| Compound | Symmetry | Theory | V/N [Å³ per atom] |
|---|---|---|---|
| Mn<sub>3</sub>CoIr<sub>4</sub> | P-3m1, trigonal | DFT-r2SCAN | 13.7 |
| Ta<sub>5</sub>N<sub>3</sub> | P-3c1, trigonal | DFT-r2SCAN | 12.7 |
| BaCaPtAs<sub>2</sub> | Pnma, orthorhombic | DFT-r2SCAN | 25.5 |
| BaHg3Fe2Os2O12 | Pn-3 | r2SCAN+rVV10 | 11.8 |
| SrYSnSb<sub>3</sub> | P2<sub>1</sub>/m, monoclinic | DFT-r2SCAN | 34.1 |
| BiTi<sub>2</sub>O<sub>5</sub> | C2/m, monoclinic | r2SCAN+U+rVV10 | 13.2 |
| antiperovskite Fe3RhN | Pm-3m | DFT-r2SCAN | 11.3 |
| Sc2Pd5Bi3 | Cm | r2SCAN+rVV10 | 20.3 |
| chalcopyrite BeCN2 | I-42d | DFT-r2SCAN | 6.1 |
| Ta<sub>2</sub>SbO<sub>7</sub> | Cc, monoclinic | r2SCAN+rVV10 | 12.1 |
| AuSbS<sub>3</sub> | Pbcm, orthorhombic | r2SCAN+rVV10 | 22.7 |
| CuTi<sub>2</sub>SbO<sub>6</sub> | Pbca, orthorhombic | r2SCAN+rVV10 | 11.4 |